Computed values

According to PET-OMat-S (machine-learned potential), GaNiAgTi (F-43m, #216) has a shear modulus (Hill average) of 25.79 GPa, a Young's modulus (Hill average) of 72.74 GPa, an elastic constant C11 of 143.3 GPa, an elastic constant C12 of 130.3 GPa, an elastic constant C44 of 58.39 GPa and a Poisson's ratio (Hill average) of 0.410.

At the PET-MAD-S 1.6 (machine-learned potential) level, B2PN (I-42d, #122) shows a shear modulus (Hill average) of 221.3 GPa, a Young's modulus (Hill average) of 506.8 GPa, an elastic constant C11 of 495.2 GPa, an elastic constant C12 of 106.9 GPa, an elastic constant C13 of 120.3 GPa and an elastic constant C33 of 457.1 GPa.

According to WC, B1 CsH has a shear modulus (Hill average) of 8.29 GPa, a Young's modulus (Hill average) of 19.71 GPa, an elastic constant C11 of 26.84 GPa, an elastic constant C12 of 2.40 GPa and an elastic constant C44 of 6.36 GPa.

At the PET-OMAD-S (machine-learned potential) level, Sn2GaLu (P4/nmm, #129) shows a shear modulus (Hill average) of 21.20 GPa, a Young's modulus (Hill average) of 57.24 GPa, an elastic constant C11 of 87.63 GPa, an elastic constant C12 of 62.42 GPa, an elastic constant C13 of 41.48 GPa and an elastic constant C33 of 106.1 GPa.

According to DFT (PBEsol), La3AsS3 (P2_1/m, #11) has a shear modulus (Hill average) of 27.39 GPa, a Young's modulus (Hill average) of 71.92 GPa, a Poisson's ratio (Hill average) of 0.313, a longitudinal speed of sound in a polycrystal of 4.492 km/s and a transverse speed of sound in a polycrystal of 2.344 km/s.

According to PET-OMat-S (machine-learned potential), In2Cu2MgS5 (Cc, #9) has a shear modulus (Hill average) of 23.63 GPa, a Young's modulus (Hill average) of 62.91 GPa, a highest zone-centre vibration of the computed cell of 362.8 cm⁻¹, an energy relative to the Cm order of -0.991 meV/atom, a Poisson's ratio (Hill average) of 0.331 and a longitudinal speed of sound in a polycrystal of 4.785 km/s.

According to MACE-MPA-0 (machine-learned potential), NaO2Br (C2/c, #15) (cell parameters taken from NaO2Cl) has a shear modulus (Hill average) of 16.12 GPa, a Young's modulus (Hill average) of 41.29 GPa, a Poisson's ratio (Hill average) of 0.280, a longitudinal speed of sound in a polycrystal of 3.876 km/s, a transverse speed of sound in a polycrystal of 2.141 km/s and an elastic Debye temperature of 282.3 K.

At the PET-OMat-S (machine-learned potential) level, Ga2Zn2MgSr (P-3m1, #164) shows a shear modulus (Hill average) of 22.18 GPa, a Young's modulus (Hill average) of 56.90 GPa, an elastic constant C11 of 89.20 GPa, an elastic constant C12 of 29.42 GPa, an elastic constant C13 of 25.39 GPa and an elastic constant C33 of 61.05 GPa.